{"compound": "Co3Ir3Mn3Pb2Si", "space_group": "Imm2", "method": "PBEsol", "density of states within about 0.4 eV of the Fermi level [states/eV per atom]": 0.525, "spin polarisation near the Fermi level [%]": 17.09, "shear modulus (Hill average) [GPa]": 50.75, "Young's modulus (Hill average) [GPa]": 140.1, "highest zone-centre vibration of the computed cell [cm⁻¹]": 344.6, "largest spin moment on one atom [μB]": 3.484}
{"compound": "Ga5RuSc", "space_group": "P4/mmm", "system": "Lu_Sc, 1 in every 4 substituted", "method": "r2SCAN", "density of states within about 0.4 eV of the Fermi level [states/eV per atom]": 0.343}
{"compound": "Ca2GaGe4Zn3", "space_group": "C222", "system": "Hg_Zn (4-fold site), 1 in every 9 substituted", "method": "PBEsol", "remark": "doubtful: it relaxed to a cell whose proportions differ from the given one's by over 8%", "density of states within about 0.4 eV of the Fermi level [states/eV per atom]": 0.242}
{"compound": "LaTe4Y3", "space_group": "Cmmm", "system": "neutral V_Y (site 1 of 2), 48 atoms per supercell", "method": "rev-vdW-DF2", "density of states within about 0.4 eV of the Fermi level [states/eV per atom]": 0.574}
{"compound": "Mg2Sc3Pd3", "space_group": "P63/mcm", "method": "HSE06", "density of states within about 0.4 eV of the Fermi level [states/eV per atom]": 0.615}
{"compound": "ordered Sc2As0.5Sb0.5Bi", "space_group": "P2/m", "method": "HISS", "density of states within about 0.4 eV of the Fermi level [states/eV per atom]": 0.116}
{"compound": "ordered Sn0.6Ge0.4", "space_group": "C2", "system": "As_Sn (site 1 of 6), 1 in every 18 substituted", "method": "r2SCAN", "density of states within about 0.4 eV of the Fermi level [states/eV per atom]": 0.146}
{"compound": "CaLa3O12Ti4", "space_group": "Pm", "method": "vdW-DF3-opt1", "density of states within about 0.4 eV of the Fermi level [states/eV per atom]": 0.399}
{"compound": "WRh5", "space_group": "P-62m", "system": "neutral W vacancy, 36-atom cell", "method": "MS-PBEl", "density of states within about 0.4 eV of the Fermi level [states/eV per atom]": 1.098}
{"compound": "Al3Ca2Rh", "space_group": "R-3m", "method": "LDA", "density of states within about 0.4 eV of the Fermi level [states/eV per atom]": 0.523}
{"compound": "CdCu2Yb5", "space_group": "I4/mcm", "method": "HSE06", "density of states within about 0.4 eV of the Fermi level [states/eV per atom]": 0.486}
{"compound": "NiRu2Sc3", "space_group": "P4/mmm", "system": "Zn_Ni, 1 in every 4 substituted", "method": "LDA", "density of states within about 0.4 eV of the Fermi level [states/eV per atom]": 0.522}
{"compound": "keithconnite (Pd20Te7)", "system": "Zn_Pd (site 3 of 4), 1 in every 20 substituted", "method": "HSE06", "density of states within about 0.4 eV of the Fermi level [states/eV per atom]": 0.319}
{"compound": "Y2Zn3Ge", "space_group": "Fmmm", "method": "r2SCAN+rVV10", "density of states within about 0.4 eV of the Fermi level [states/eV per atom]": 0.487}
{"compound": "Au2HfPd", "space_group": "Pmmn", "system": "neutral V_Au, 32 atoms per supercell", "method": "r2SCAN", "density of states within about 0.4 eV of the Fermi level [states/eV per atom]": 0.412}
{"compound": "Au5LiNi14", "space_group": "I4/m", "method": "LDA", "density of states within about 0.4 eV of the Fermi level [states/eV per atom]": 1.484, "spin polarisation near the Fermi level [%]": -49.56, "largest spin moment on one atom [μB]": 0.482}
{"compound": "Al3SiSr", "space_group": "I4mm", "system": "Ge_Si, 1 in every 5 substituted", "method": "HSE06", "density of states within about 0.4 eV of the Fermi level [states/eV per atom]": 0.332}
{"compound": "C4Nb2TaTi", "space_group": "P4/mmm", "system": "neutral V_C (next to 4 Nb and 2 Ta), 32 atoms per supercell", "method": "HSE06", "density of states within about 0.4 eV of the Fermi level [states/eV per atom]": 0.260}
{"compound": "Ba5Sr4", "space_group": "I4/mmm", "method": "PBEsol", "density of states within about 0.4 eV of the Fermi level [states/eV per atom]": 1.374}
{"compound": "AgCuF8Ti", "space_group": "P3m1", "method": "BLYP", "density of states within about 0.4 eV of the Fermi level [states/eV per atom]": 0.694, "spin polarisation near the Fermi level [%]": -31.91, "largest spin moment on one atom [μB]": 0.478}
{"compound": "TaCo2Ga", "space_group": "Fm-3m", "method": "PBEsol", "density of states within about 0.4 eV of the Fermi level [states/eV per atom]": 0.565, "spin polarisation near the Fermi level [%]": -5.57, "largest spin moment on one atom [μB]": 0.945, "magnetocrystalline anisotropy (positive for an easy axis) [meV/atom]": 0.000, "magnetocrystalline anisotropy per volume (positive for an easy axis) [MJ/m³]": 0.000, "orbital moment of the most magnetic element [μB]": 0.055}
{"compound": "Co2Si2Y", "space_group": "I4/mmm", "system": "neutral V_Co, 25 atoms per supercell", "method": "r2SCAN", "density of states within about 0.4 eV of the Fermi level [states/eV per atom]": 0.490}
{"compound": "NbPd5", "space_group": "C2/m", "system": "Pt_Pd (site 2 of 3), 20% Pt doping", "method": "r2SCAN", "density of states within about 0.4 eV of the Fermi level [states/eV per atom]": 0.742}
{"compound": "ordered V3As0.75P0.25", "space_group": "Fm-3", "method": "r2SCAN", "density of states within about 0.4 eV of the Fermi level [states/eV per atom]": 0.684, "energy of mixing from V3P and V3As in the Pm-3n structure [meV/atom]": 2.178}
{"compound": "CoPd", "space_group": "P-6m2", "system": "Al substituting for Co (next to 9 Co and 3 Pd), 25% Al", "method": "HISS", "remark": "doubtful: the run may have ended in a false, metastable or unconverged electronic or spin state", "density of states within about 0.4 eV of the Fermi level [states/eV per atom]": 0.360, "spin polarisation near the Fermi level [%]": -32.08, "net spin moment of the cell [μB]": 6.74, "largest spin moment on one atom [μB]": 2.450}
{"compound": "CuAl2-type Ta2Ni", "space_group": "I4/mcm", "method": "rVV10", "density of states within about 0.4 eV of the Fermi level [states/eV per atom]": 0.933}
{"compound": "As3La2Pd4Te", "space_group": "P-4m2", "method": "HSE06", "density of states within about 0.4 eV of the Fermi level [states/eV per atom]": 0.374}
{"compound": "Rh2Cu2Zn3", "space_group": "R-3m", "method": "r2SCAN", "density of states within about 0.4 eV of the Fermi level [states/eV per atom]": 0.466}
{"compound": "Ca2Cu4GaSi3", "space_group": "P-4m2", "system": "neutral Ca vacancy, 30-atom cell", "method": "PBEsol", "density of states within about 0.4 eV of the Fermi level [states/eV per atom]": 0.424}
{"compound": "hexagonal GaTe", "space_group": "P63/mmc", "system": "Fe substituting for Ga, 1 in 16", "method": "rVV10", "density of states within about 0.4 eV of the Fermi level [states/eV per atom]": 0.180, "spin polarisation near the Fermi level [%]": -30.33, "net spin moment of the cell [μB]": 3.395, "largest spin moment on one atom [μB]": 2.866}
{"compound": "BaSiZn", "space_group": "P63/mmc", "system": "Ga_Si, 12.5% Ga doping", "method": "HISS", "density of states within about 0.4 eV of the Fermi level [states/eV per atom]": 0.249}
{"compound": "CaGa4Ni", "space_group": "Pmma", "system": "Pt_Ni, 1 in every 4 substituted", "method": "PBEsol", "density of states within about 0.4 eV of the Fermi level [states/eV per atom]": 0.315}